1. Bi₅Ir₂O₁₂ in C2/m: r2SCAN meta-GGA shear modulus 48 GPa, Young's modulus 127 GPa
2. GaMoO4 in I41md: r2SCAN+U shear modulus 105 GPa, Young's modulus 271 GPa
3. DyNiGa in Pnma: r2SCAN meta-GGA shear modulus 26.6 GPa, Young's modulus 73 GPa
4. Sr₂CuO₂Se in P4/mmm: r2SCAN meta-GGA shear modulus 45 GPa, Young's modulus 113 GPa